Simulation summary

r2SCAN+rVV10 predicts that hydroxylated bixbyite Y2O3(111), with 3.1 bridging OH per nm², after replacing 1.0 OH per nm² by Cl (1.94 nm² cell) (remark: from a provisional projection) has a mean Cl-Y ICOHP (added Cl bonded to 3 Y) of -1.97 eV and a mean Cl-Y bond order ICOBI (added Cl bonded to 3 Y) of 0.29.